Computed values

A Zn atom (bonded to 4 O; 3.38 Å from the defect) at an O vacancy holding one H (charge -1; as H on metal; the missing O was bonded to 3 In and 1 Ga; nearest metals In at 2.2 Å, In at 2.6 Å, Ga at 2.7 Å, In at 2.8 Å and In at 3.3 Å) in amorphous In-Ga-Zn oxide (In:Ga:Zn = 5:1:6) was studied in r²SCAN (remark: such values missed their lab check; a learned potential made the glass; it may ionize in a larger cell; metals trap two of the electrons, and in HSE06 such forms are almost never as stable as charge +1), where its ⁶⁷Zn quadrupole coupling constant (C_Q) equals 18.4 MHz and its quadrupole asymmetry parameter η equals 0.68.
Within r²SCAN, S replacing Si at the coincidence heterointerface of the tetragonal polymorph of MoSi2, (110) face, and the Ta-terminated (0001) face of WC-prototype TaN (1 solute per 0.71 nm², 4:9 surface unit cell match, twist angle 0.1°, TaN strain 2.8% and 2.5%) (remark: not checked against measurements; an idealized interface, with no sites tried inside the TaN) is found to have a solute segregation energy to the energetically preferred site from a substitutional site in bulk MoSi2 (negative if bound) of -0.94 eV.